Computed values

non-crystalline In–Ga–Zn oxide with [In]:[Ga]:[Zn] = 5:1:3, Zn atom (bonded to 5 O; 3.11 Å from the defect) at interstitial H (charge +1; as a hydroxyl; nearest metals In at 2.5 Å, In at 2.6 Å, Zn at 2.6 Å, In at 2.7 Å and Zn at 2.7 Å)
functional: r2SCAN
remark: not checked against measurements; a learned potential made the glass; without the cell's charged background, about 0.2 eV higher per unit of positive charge; with the core hole its sign may differ
ΔEB(Zn 1s, initial state) with respect to the pristine-film Zn average: 0.10 eV
initial-state Zn 1s core-level shift (CLS) from the same atom's binding energy in the pristine structure: 0.09 eV

non-crystalline In–Ga–Zn oxide with [In]:[Ga]:[Zn] = 1:3:6, Zn atom (bonded to 4 O; 3.77 Å from the defect) at an O vacancy (charge 0; the missing O was bonded to 1 Ga and 2 Zn; nearest metals Zn at 1.3 Å, Ga at 1.6 Å, Ga at 2.8 Å, Zn at 2.9 Å and Zn at 3.4 Å)
functional: r2SCAN
remark: not checked against measurements; a learned potential made the glass; with the core hole its sign may differ
ΔEB(Zn 1s, initial state) with respect to the pristine-film Zn average: 0.24 eV
initial-state Zn 1s core-level shift (CLS) from the same atom's binding energy in the pristine structure: -0.05 eV